{"formula": "tetragonal IrCu7", "sg": "P4/mmm", "xc": "HSE06 hybrid DFT", "V/N [Å³/atom]": 12.2}
{"formula": "tetragonal NaInTe2", "sg": "I-42d", "xc": "optB88-vdW", "lowest zone-center optical phonon frequency (negative if imaginary) [cm^-1]": 34.34}